Simulation summary

formula & case & method & remark & result \\
\hline
clean TiN (100) facet & reaction Ru(dmbd)(CO)3 → Ru(CO)3* + dmbd* (Ru(dmbd)(CO)3 = tricarbonyl(2,3-dimethylbutadiene)ruthenium) at a full inhibitor layer of butylphosphonic acid (bound by BuPO3H2 → PC4H10O3* + ½ H2; 5.6 per nm²), 1.78 nm² periodic slab, gas held at 10 Pa & transition-state theory on optB88-vdW//r2SCAN+rVV10 & not checked against measurements; a structure isn't fully relaxed; a surface atom is drawn up, over an unknown barrier; from a constrained structure, not a true saddle; its electronic state is in doubt; the inhibitors move aside, over an unknown barrier; with estimated vibrations & log10 of the rate constant of the reaction from the adsorbed state in s⁻¹ (250 °C) -81.0 \\
Si(100)-(2×1), with one OH and one H on each dimer, and every OH on the same side of the row & surface O atom (bonded to H and Si, and to Ta of the adsorbate; 0.1 Å above the adsorbate-free surface's top heavy atom) beside intact adsorbed Ta(NMe2)5, coverage 0.85 per nm² & r2SCAN ΔSCF on r2SCAN+rVV10 geometries & its lab check passed, but had no case like this & core-level O 1s binding energy (from the vacuum level of the adsorbate-free surface, calibrated to one measured line) 536.60 eV \\
amorphous In-Ga mixed oxide with a molar In-to-Ga ratio of 3:1 & In atom (with a share of the trapped electrons; neighbours O at 2.10, 2.14 and 2.19 Å; nearest metal Ga at 2.64 Å; 2.02 Å from the defect) at an O vacancy (charge 0; the missing O was bonded to 1 In and 2 Ga; nearest metals Ga at 2.0 Å, In at 2.0 Å, Ga at 2.7 Å, Ga at 3.2 Å and In at 3.5 Å) & r²SCAN & not checked against measurements; a learned potential made the glass; with the core hole its sign may differ & initial-state In 1s binding-energy shift (relative to its element's mean in the defect-free film) 0.03 eV; initial-state In 1s binding-energy shift (relative to the same atom without the defect) 0.28 eV \\
reduced-density amorphous InGaZnO4 (ρ = 5.53 g cm⁻³) & O atom (bonded to 1 In, 1 Ga and 1 Zn; 3.33 Å from the defect) at an O vacancy holding two H (charge 0; as two H on metals; the missing O was bonded to 1 In, 1 Ga and 1 Zn; nearest metals Zn at 2.6 Å, In at 2.6 Å, Ga at 2.7 Å, Zn at 2.9 Å and Zn at 3.2 Å) & LAK on r2SCAN geometries & such values missed their lab check; a learned potential made the glass & quadrupole coupling C_Q of ¹⁷O 4.99 MHz \\